Computed values

Sc<sub>4</sub>PdIn<sub>3</sub>(110) in P4/mmm, 7.0 Å film / SevenNet-l3i5 (machine-learned potential) / surface energy 0.80 J/m2
MgLaSn in P6<sub>3</sub>/mmc, In substitutional on Mg, 1 in 12 / r²SCAN+SOC / substitution energy 0.06 eV
zinc-blende ZnS in F-43m, Ag substituting for Zn, 1 in 27 / MACE-MPA-0 (machine-learned potential) / substitution energy 1.97 eV
Cd<sub>4</sub>Si<sub>3</sub>GeP<sub>4</sub>As<sub>4</sub> in P1 / r²SCAN / mean electron mass 0.13 m_e